Crystal & Space group & Functional & m$_{e}$* (∥ ab) [m₀] & Electron effective mass along c [m₀] \\
\hline
rhombohedral B$_{2}$GeMgO$_{6}$ & R$\bar{3}$, rhombohedral & r2SCAN & 0.77 & 5.0 \\
rhombohedral CoGeLa$_{2}$O$_{6}$ & R$\bar{3}$, rhombohedral & r²SCAN+U & 23 & 12 \\
tetragonal CrO$_{6}$SnV & P4$_{2}$nm, tetragonal & r²SCAN+U & 4.0 & 1.9 \\
tetragonal LaOS & I4/mmm, tetragonal & r2SCAN & 1.1 & 0.99 \\